DFT results

hybrid DFT (HSE06) gives Li₃PO₂F₄ in #121 a net magnetization of 0.00 μ_B/atom.